Computed values

Ag3Ga2P3 (#115); r2SCAN+rVV10; calculated energy band gap 0.00 eV